Computed values

ωB97X-D3(BJ) predicts that the gas-phase reaction between RuCl4 and SiCl2 yielding the insertion product Ru(SiCl3)Cl3 has a Ru-Cl distance (broken bond, in the product) of 3.52 Å, a Ru-Cl Mayer bond order (broken bond, in the product) of 0.05, a Ru-Si distance (new bond in the product) of 2.26 Å, a Ru-Si Mayer bond order (new bond in the product) of 1.07, a Si-Cl distance (new bond in the product) of 2.03 Å and a Si-Cl Mayer bond order (new bond in the product) of 1.21.
ωB97X-D3(BJ) gives the transition state for conversion of RuHCl3 and H2 into RuH2Cl2 and HCl by homogeneous vapor-phase protonolysis (along the singlet reaction coordinate) a Ru-Cl distance (breaking bond) of 2.40 Å, a Ru-Cl Mayer bond order (breaking bond) of 0.70, a H-H distance (breaking bond) of 1.92 Å, a H-H Mayer bond order (breaking bond) of 0.00, a Ru-H distance (forming bond) of 1.60 Å and a Ru-H Mayer bond order (forming bond) of 0.58.
ωB97X-D3(BJ) gives the product-side complex on the gas-phase ligand-exchange pathway from RuCl4 + Zn(C2H5)2 to Ru(C2H5)Cl3 + Zn(C2H5)Cl (spin singlet) a Ru-Cl distance (bond that the reaction breaks) of 2.47 Å, a Ru-Cl Mayer bond order (bond that the reaction breaks) of 0.56, a Zn-C distance (bond that the reaction breaks) of 4.56 Å, a Zn-C Mayer bond order (bond that the reaction breaks) of 0.00, a Ru-C distance (bond that the reaction forms) of 2.00 Å and a Ru-C Mayer bond order (bond that the reaction forms) of 1.01.